[r²SCAN] Au4Ca3Sn (R-3m, #166): spectral width of the hyperbolic regime = 0.00 eV, average interband contribution to Im(ε) in the 800–2500 nm range = 41
[r²SCAN] Cu2MgZn6 (Immm, #71): spectral width of the hyperbolic regime = 0.00 eV, average interband contribution to Im(ε) in the 800–2500 nm range = 39
[r²SCAN] Pd2PtY3 (P21/m, #11): spectral width of the hyperbolic regime = 0.00 eV, average interband contribution to Im(ε) in the 800–2500 nm range = 33
[r²SCAN] PtAu2Sn6 (P-31m): spectral width of the hyperbolic regime = 0.00 eV, average interband contribution to Im(ε) in the 800–2500 nm range = 59
[r²SCAN] Pt7Si2Zn (I4/mmm, #139): spectral width of the hyperbolic regime = 0.00 eV, average interband contribution to Im(ε) in the 800–2500 nm range = 51
[r²SCAN] In6La5Mg (Immm, #71): spectral width of the hyperbolic regime = 0.00 eV, average interband contribution to Im(ε) in the 800–2500 nm range = 41
[r²SCAN] AuHo2 (Pnma, #62): spectral width of the hyperbolic regime = 0.00 eV, average interband contribution to Im(ε) in the 800–2500 nm range = 27
[r²SCAN] GeLaNNi2 (Cmcm, #63): spectral width of the hyperbolic regime = 0.00 eV, average interband contribution to Im(ε) in the 800–2500 nm range = 32
[r²SCAN] Al3PdSc4 (P4/mmm, #123): spectral width of the hyperbolic regime = 0.00 eV, average interband contribution to Im(ε) in the 800–2500 nm range = 30
[r²SCAN] N2PbTh2 (I4/mmm, #139): spectral width of the hyperbolic regime = 1.03 eV, average interband contribution to Im(ε) in the 800–2500 nm range = 15
[r²SCAN] Ca2In9Y (P4/mmm, #123): spectral width of the hyperbolic regime = 0.00 eV, average interband contribution to Im(ε) in the 800–2500 nm range = 56
[r²SCAN] Al2Ni9Ta (P4/mmm, #123): spectral width of the hyperbolic regime = 0.00 eV, average interband contribution to Im(ε) in the 800–2500 nm range = 48
[r²SCAN] Au2PbBi (Amm2): spectral width of the hyperbolic regime = 0.00 eV, average interband contribution to Im(ε) in the 800–2500 nm range = 45
[r²SCAN] CaNi2AsP (I4mm): spectral width of the hyperbolic regime = 0.00 eV, average interband contribution to Im(ε) in the 800–2500 nm range = 22
[r²SCAN] Rh12Si7Y2 (P-3, #147): spectral width of the hyperbolic regime = 0.00 eV, average interband contribution to Im(ε) in the 800–2500 nm range = 44
[r²SCAN] SrCu6Ge2 (P4/mmm): spectral width of the hyperbolic regime = 0.00 eV, average interband contribution to Im(ε) in the 800–2500 nm range = 34
[r²SCAN] AlCu3Zr2 (P63/mmc, #194): spectral width of the hyperbolic regime = 0.00 eV, average interband contribution to Im(ε) in the 800–2500 nm range = 41
[r²SCAN] Sr2RhCu6Zn (C2/m): spectral width of the hyperbolic regime = 0.00 eV, average interband contribution to Im(ε) in the 800–2500 nm range = 35
[r²SCAN] LaNi2Y2 (C2/c, #15): spectral width of the hyperbolic regime = 0.00 eV, average interband contribution to Im(ε) in the 800–2500 nm range = 37
[r²SCAN] Ca4Ga5Rh9 (R-3m, #166): spectral width of the hyperbolic regime = 0.00 eV, average interband contribution to Im(ε) in the 800–2500 nm range = 47
[r²SCAN] As4AuPd3Sr2 (P-4m2, #115): spectral width of the hyperbolic regime = 0.00 eV, average interband contribution to Im(ε) in the 800–2500 nm range = 38
[r²SCAN] C3N3OZr8 (R-3m, #166): spectral width of the hyperbolic regime = 0.00 eV, average interband contribution to Im(ε) in the 800–2500 nm range = 30
[r²SCAN] GaMgSn (I4mm, #107): spectral width of the hyperbolic regime = 0.00 eV, average interband contribution to Im(ε) in the 800–2500 nm range = 45
[r²SCAN] Au3Bi (Pmmn, #59): spectral width of the hyperbolic regime = 0.00 eV, average interband contribution to Im(ε) in the 800–2500 nm range = 46